crystal & space group & theory & result & expt. \\
\hline
MoVCaSrO$_{6}$ & P2$_{1}$ & r2SCAN meta-GGA & crystallographic density D$_{x}$ 5.25 g/cc; energy relative to competing phases 18 meV atom⁻¹; cohesive energy (E$_{coh}$) 5.96 eV per atom; density of states at the Fermi energy 0.16 per eV per atom & - \\
Mn$_{2}$Si$_{13}$C$_{11}$N$_{4}$ & Cmc2$_{1}$ & r2SCAN meta-GGA & crystallographic density D$_{x}$ 3.52 g/cc; energy relative to competing phases 38 meV atom⁻¹; cohesive energy (E$_{coh}$) 6.15 eV per atom & - \\
SnHg$_{2}$Se$_{4}$ & P2$_{1}$2$_{1}$2$_{1}$ & r2SCAN+rVV10 & crystallographic density D$_{x}$ 6.95 g/cc; energy relative to competing phases 44 meV atom⁻¹; cohesive energy (E$_{coh}$) 2.54 eV per atom & SnHg2Se4 (thiogallate (defect chalcopyrite), I-4): density 7.03 g/cm³ (directly measured density) \\
O3-NaVS2 & R-3m & r2SCAN+rVV10 & crystallographic density D$_{x}$ 3.21 g/cc; energy relative to competing phases -49 meV atom⁻¹; cohesive energy (E$_{coh}$) 4.39 eV per atom & - \\
Be$_{4}$HgI$_{10}$ & P1 & r2SCAN meta-GGA & crystallographic density D$_{x}$ 3.19 g/cc; energy relative to competing phases 19 meV atom⁻¹; cohesive energy (E$_{coh}$) 2.47 eV per atom & - \\
Zn5Te4S & Imm2 & r2SCAN+rVV10 & crystallographic density D$_{x}$ 5.52 g/cc; energy relative to competing phases 30 meV atom⁻¹; cohesive energy (E$_{coh}$) 2.74 eV per atom & - \\
PtNiO$_{4}$ & Cmmm & r2SCAN+U & crystallographic density D$_{x}$ 8.42 g/cc; energy relative to competing phases 41 meV atom⁻¹; density of states at the Fermi energy 0.11 per eV per atom & - \\
RuLi$_{4}$Si & P4/nmm & r2SCAN meta-GGA & crystallographic density D$_{x}$ 2.80 g/cc; cohesive energy (E$_{coh}$) 3.18 eV per atom & - \\
NiO$_{2}$ & Pnnm & r2SCAN+U+rVV10 & crystallographic density D$_{x}$ 5.74 g/cc; energy relative to competing phases 230 meV atom⁻¹; density of states at the Fermi energy 0.49 per eV per atom & - \\
W$_{2}$La$_{2}$O$_{9}$ & I2$_{1}$3 & r2SCAN meta-GGA & crystallographic density D$_{x}$ 7.75 g/cc; energy relative to competing phases 29 meV atom⁻¹; cohesive energy (E$_{coh}$) 6.80 eV per atom & - \\
NbZrCN & Pnma & r2SCAN meta-GGA & crystallographic density D$_{x}$ 7.47 g/cc; energy relative to competing phases 29 meV atom⁻¹; cohesive energy (E$_{coh}$) 7.39 eV per atom; density of states at the Fermi energy 0.03 per eV per atom & - \\
Mo$_{5}$Ge$_{2}$As$_{2}$ & C2/m & DFT (PBEsol) & crystallographic density D$_{x}$ 8.78 g/cc; energy relative to competing phases 16 meV atom⁻¹; density of states at the Fermi energy 0.36 per eV per atom & - \\